At the one-shot HSE06 on r²SCAN+rVV10 orbitals and geometries level, a free-standing (011) film of 8 cation layers cut from polar orthorhombic (Pca21) ZrO2 (polar axis c, bare) (remark: not checked against measurements) shows a parent-crystal ΔE vs. bulk monoclinic (P21/c) of 62.4 meV per cation.
According to one-shot HSE06 on r²SCAN+rVV10 orbitals and geometries, a free-standing (001) film of 8 cation layers cut from tetragonal (P42/nmc) Hf0.5Zr0.5O2 (indexed on a 3.6 × 3.6 × 5.2 Å cell, Hf and Zr in alternate planes, with 2 H2O taken up on each face per 26 Å² cell) (remark: not checked against measurements) has a parent-crystal ΔE vs. bulk monoclinic (P21/c) of 125.5 meV per cation.